Crystal  Symmetry  Functional  Magnetization M [μ_B/atom]
TlMnAcBr6  P-31c  r2SCAN+U+rVV10  0.00
La2Mn2Si2N  C2/m  DFT (r2SCAN)  0.00